{"compound": "adsorbate-free Cu (111) facet", "system": "Br atom (in BrGa; bonded to Ga) of reacted GaBr3 (split into BrGa (on Cu) and 2 × Br (on Cu)), adsorbed at a surface density of 1.14 × 10¹⁴ per cm²", "method": "RPBE ΔSCF on r2SCAN+rVV10 geometries", "remark": "not checked against measurements; other products may be lower; a charge-transfer final state, so the main line may lie higher", "Br 3d5/2 binding energy shift relative to Br bonded to Ga in gas-phase GaBr3 (work function of the adsorbate-free surface added) [eV]": -2.68}